DFT results

gaseous Ru(CO)(tBu-dad) (name: carbonyl(1,4-di-tert-butyl-1,4-diazabutadiene)ruthenium) was studied in r2SCAN-D4//ωB97X-D3(BJ) (remark: a ground state's spin is unsure), where its electronic energy of the triplet relative to the singlet equals 0.31 eV.